First-principles data

formula, space group, functional, result
Ti2SnS5Se, P3m1, r2SCAN+rVV10, calculated density 3.961 g/cc; mean NN distance 2.484 Å; cell parameter a 3.525 Å; cell length c 17.68 Å; mean distance d_avg of the 6 nearest atoms from the Sn site 2.535 Å
BiScF6, R-3, PBEsol, compression modulus 8 GPa